Calculated properties

PET-MAD-S 1.6 (machine-learned potential) gives HfAsBi [P4/nmm, no. 129] a Voigt–Reuss–Hill shear modulus of 14.00 GPa, an isotropic Young's modulus in the Voigt–Reuss–Hill (VRH) scheme of 39.90 GPa, an elastic constant C11 of 131.9 GPa, an elastic constant C12 of 103.9 GPa, an elastic constant C13 of 48.85 GPa and an elastic constant C33 of 139.4 GPa. PET-MAD-S 1.6 (machine-learned potential) gives TiMo₂Al [Ama2, no. 40] a lowest zone-center optical phonon frequency (negative if imaginary) of 147.7 cm-1. r2SCAN gives TiCrRu2Ir4 [P4/mmm] (remark: doubtful: the cells may be in different spin or electronic states, so their differences needn't come from the stated change) an excess enthalpy over a mechanical mixture of P4/mmm TiCrIr₆ and P4/mmm TiCrRu₆ of -15.48 meV atom⁻¹. PBEsol gives Pd₂AgSn [P4/mmm, no. 123] (with the lattice vectors of Au₂AgSn) (remark: doubtful) an average electron speed at the Fermi level of 6.840 10⁵ m/s. MACE-MPA-0 (machine-learned potential) predicts that ordered In₀.₆Al₀.₄As [R3m, no. 160] (ε_[0001] = +3%, uniaxial) has a volume of 27.4 Å^3/atom. LDA gives NiCu5 [P2/m] a density of states within about 0.2 eV of the Fermi energy of 0.424 states/eV per atom. r2SCAN gives HfAg₅ [P4/mmm, no. 123] a volume of 18.0 Å^3/atom. PET-OMat-S (machine-learned potential) predicts that SrMgZn₂Si₂ [P-3m1, no. 164] has a volume of 20.4 Å^3/atom. HSE06 predicts that BaFe₂PAs [I4mm, no. 107] (ε_[100] = +1.5%, uniaxial) has a computed band gap Eg of 0.00 eV. r2SCAN+rVV10 predicts that Nb3Se2Te4 [P3m1] (at 2 GPa) (remark: without LO-TO splitting) has an ω_max(Γ) of 286 cm-1. MS2 predicts that Sr2AlNbO6 [Fm-3m] has a computed band gap Eg of 3.44 eV. PBEsol predicts that La3YAg4Te8 [P1] has an electron effective mass of 0.55 m_e. r2SCAN predicts that Cu₂CdSiS₂Te₂ [C2, no. 5] has a lowest zone-center optical phonon frequency (negative if imaginary) of 53.11 cm-1. HSE06 predicts that BeCdGeSO₃ [P1, no. 1] (remark: doubtful: the cell and its end members may not have kept one structure) has an excess enthalpy over a mechanical mixture of I-4 BeCdGeO₄ and I-4 BeCdGeS₄ of 7.873 meV atom⁻¹. SG4 gives Ti₄MoV₃C₄ [R3m, no. 160] a density of states within about 0.4 eV of the Fermi energy of 0.863 states/eV per atom. AFQMC predicts that B₂NAs [I-42d, no. 122] has a cohesive energy of 5.133 eV per atom. HSE06 predicts that SrO₂ [Cmcm, no. 63] (with the lattice vectors of CaO₂) has a computed band gap Eg of 4.86 eV. r2SCAN+D3(BJ) gives ordered Ga₀.₅Al₀.₅Te₀.₁₂₅Se₀.₈₇₅ [P3m1, no. 156] (ε_[11-20] = +2%, uniaxial) an elastic strain energy of 2.749 meV atom⁻¹ and a uniaxial stress (+ tensile, − compressive) of 1.703 GPa. PBEsol predicts that Rh₃Hg₂Sb [P-3m1, no. 164] has a formation energy of -0.10 eV per atom. PBEsol predicts that ScCoNi₂B₂ [Cccm, no. 66] has a volume of 10.1 Å^3/atom. PBEsol predicts that Sc₄Zr₂In₂ON [I4/mmm, no. 139] has a longitudinal sound velocity vl (polycrystalline) of 5.990 km/s, a shear sound speed (polycrystalline) of 3.394 km/s and a Debye temperature from elastic constants of 434.6 K. DD-r2SCANH+SOC gives BiTeF [P3m1, no. 156] a computed band gap Eg of 0.78 eV. HSE06 predicts that Pb₃CdTe₄ [Pmmm, no. 47] (remark: doubtful: the gap is so narrow that the bands may be crossed or inverted) has a computed lowest direct band-gap energy E_dir of 1.064 eV. LDA predicts that Pt₅Ge [C2/m, no. 12] has a density of states within about 0.2 eV of the Fermi energy of 0.890 states/eV per atom. LDA predicts that CdGe₂SeTe₂ [P3m1, no. 156] (remark: doubtful: the cell is unstable against strain in DFT) has an elastic constant C11 of 94.39 GPa, an elastic constant C12 of 38.31 GPa, an elastic constant C13 of 34.74 GPa, an elastic constant C33 of 68.40 GPa and an elastic constant C44 of 0.55 GPa. PBEsol predicts that Ta2O5 [Cmmm] (+1.5% shear strain between [001] and [100]) has an elastic strain energy of 0.610 meV atom⁻¹ and a shear component of the stress tensor of 0.937 GPa. HISS gives Y₅ScC₄ [C2/m, no. 12] a computed band gap Eg of 0.00 eV. BEEF-vdW predicts that CaSnO2 [Pmmn] (remark: doubtful) has an electron effective mass of 0.50 m_e. HSE06 gives AlAsO₄ [P2₁, no. 4] a lowest zone-center optical phonon frequency (negative if imaginary) of -30.39 cm-1. PBEsol predicts that Li₂NaInCl₆ [R3, no. 146] has an electron effective mass of 0.70 m_e. r2SCAN predicts that CdAl4As4Se [R3m] has a lowest zone-center optical phonon frequency (negative if imaginary) of 37.25 cm-1, a directionally averaged lattice thermal conductivity κL at room temperature of 15.62 W/(m·K), a phonon thermal conductivity κph in the plane normal to c at room temperature of 20.93 W/(m·K) and a mean phonon thermal conductivity κph at room temperature, excluding phonon-isotope scattering of 15.76 W/(m·K). r2SCAN+D3(BJ) gives AlTe [R-3m, no. 166] (biaxial ε∥ = -0.75%, (0001) plane) an a of 4.061 Å, a unit-cell edge length c of 26.04 Å, a mass per unit volume of 4.141 g cm⁻³, an average nearest-neighbour interatomic distance of 2.604 Å, a minimum first-shell coordination distance d_min of Al of 2.542 Å and a longest Al–neighbour distance in the first coordination sphere of 2.666 Å.